Simulation summary

Ga₂MoWO₈F₂ (space group P4̄m2, No. 115)
functional: DFT (PBEsol)
hole effective mass (harmonic mean over directions): 2.278 m0
G_VRH: 46.95 GPa
modulus of elasticity (Hill average): 122.0 GPa
ω_max(Γ) of the simulation cell: 1005 1/cm
Poisson's ratio νH in the Hill approximation: 0.299
longitudinal acoustic velocity (polycrystalline average): 5.572 km s⁻¹

InBr₂I (space group P1̄, No. 2), under 2 GPa pressure
functional: rVV10
remark: doubtful: it relaxed to a cell whose proportions differ from the given one's by over 8%
lowest optical-branch frequency at the BZ center (negative for an imaginary mode): 38.00 1/cm

BaAg₂SiSe₃S (space group Cm, No. 8)
functional: PET-OMat-S+D3(BJ) (machine-learned potential)
formation energy: -0.82 eV atom⁻¹

HfAu (space group P4/nmm, No. 129)
functional: HSE06 hybrid DFT
formation energy: -0.56 eV atom⁻¹

CsRbCaH₄ (space group I4mm, No. 107), strained +4.5% in shear between [100] and [001]
functional: r2SCAN meta-GGA
average nearest-neighbour interatomic distance: 2.506 Å
smallest first-neighbour distance of cesium: 3.039 Å
maximum distance from Cs to its first-shell neighbors: 3.278 Å

Cs₂NaInBr₃Cl₃ (space group Fmm2, No. 42)
functional: r2SCAN meta-GGA
average electronic part of the relative permittivity: 2.928
orientationally averaged refractive index in the long-wavelength limit: 1.711

Sn₇Se₂Te₅ (space group C2/m, No. 12)
functional: AM05
remark: doubtful: it includes the strain energy of another functional's geometry
formation energy: -0.33 eV atom⁻¹

MgSnBi2 (space group I-42d)
functional: r2SCAN meta-GGA
remark: without LO-TO splitting
highest optical phonon frequency at Γ: 234 1/cm

HfPtNiSi₂ (space group I4̄m2, No. 119)
functional: HSE06 hybrid DFT
calculated E_gap: 0.00 eV

calcium trisulfide (space group Aea2, No. 41)
functional: HSE06 hybrid DFT
calculated smallest direct gap: 1.905 eV

ScInWO₆ (space group P3̄1c, No. 163)
functional: vdW-DF3-opt1
calculated E_gap: 2.51 eV

zinc germanium dinitride (space group I4̄2d, No. 122), (001) in-plane biaxial strain of -1%
functional: DFT (PBEsol)
calculated E_gap: 1.68 eV
measured: ZnGeN2 (Pna21): band gap = 3.4 eV (vapor-liquid-solid grown, photoluminescence)

Sr₂LaFeO₆ (space group Fm3̄m, No. 225)
functional: HSEsol
remark: not the ground state
calculated E_gap: 2.45 eV

Be₂SSe (space group I4̄2d, No. 122)
functional: DFT (PBEsol)
bulk modulus B0: 88 GPa

CsKScBiSe₄ (space group P2/m, No. 10)
functional: HSE06 hybrid DFT
calculated smallest direct gap: 2.492 eV

TaW₂Ru (space group Pm, No. 6)
functional: optB86b-vdW
V/N: 15.8 Å3/atom

TlNaAg2Se2 (space group P-3m1)
functional: HSE06 hybrid DFT
formation energy: -0.51 eV atom⁻¹

AuCuGa₂O₄ (space group P6̄m2, No. 187), under 8 GPa pressure
functional: HSE06 hybrid DFT
ΔV/V0: -4.268 %

W₄S₃Se₅ (space group P3m1, No. 156)
functional: r2SCAN+D3(BJ)
lowest optical-branch frequency at the BZ center (negative for an imaginary mode): 16.13 1/cm

Cd4AsPAt2 (space group I-4)
functional: SCAN
mixing enthalpy with respect to I4̄2d Cd₂PAt and I4̄2d Cd₂AsAt: 0.954 meV atom⁻¹

K₂Li₂SnTe₄ (space group Fmm2, No. 42)
functional: r2SCAN meta-GGA
V/N: 32.3 Å3/atom

Al4TeSeS2 (space group R3m), at 1 GPa
functional: rVV10
lowest optical-branch frequency at the BZ center (negative for an imaginary mode): 26.24 1/cm

cadmium carbodiimide (space group R3̄m, No. 166)
functional: r2SCAN meta-GGA
remark: doubtful: two programs disagree under PBEsol
average lattice thermal conductivity at 300 K: 8.205 W/mK
κL along the c axis at 300 K: 11.53 W/mK
isotopically pure lattice thermal conductivity κ_pure at 300 K, averaged over x, y and z: 8.281 W/mK

Nb₂V₂CN₃ (space group P2/m, No. 10)
functional: r2SCAN meta-GGA
average of the 6 shortest interatomic distances from the V site: 2.146 Å

dipotassium disulfide (space group P6̄m2, No. 187)
functional: HSE06 hybrid DFT
V/N: 31.2 Å3/atom

half-Heusler HfPtGe (space group F4̄3m, No. 216), +3.6% axial strain along [001] at fixed cross-section
functional: rSCAN
calculated E_gap: 1.10 eV

MgBe₂ZnS₄ (space group P4̄2m, No. 111), (001) in-plane biaxial strain of +2%
functional: G0W0+BSE
RI at 589 nm (incl. excitons): 2.330

FrFeF₆ (space group R3̄, No. 148), at the lattice parameters of FrOsF₆
functional: r2SCAN+rVV10
highest spin magnetic moment among all atomic sites: 2.413 μ_B

Mg₃Zn₃S₄Te₂ (space group P3m1, No. 156)
functional: DFT-LDA
remark: doubtful: the cell isn't fully relaxed
formation energy: -0.86 eV atom⁻¹

BaZrIr (space group P4/nmm)
functional: DFT (PBEsol)
lowest optical-branch frequency at the BZ center (negative for an imaginary mode): 52.47 1/cm

CsK₂I₃ (space group P3̄m1, No. 164)
functional: r2SCAN meta-GGA
me*: 0.35 m0

LuScTi4Co6 (space group I4/mmm), at 7.5 GPa
functional: r2SCAN meta-GGA
total magnetic moment per atom: 0.35 μB per atom